First-principles data

When Ba4Pd2Zn3 in C2/m is calculated with r²SCAN, the V/N is 30.4 Å3/atom.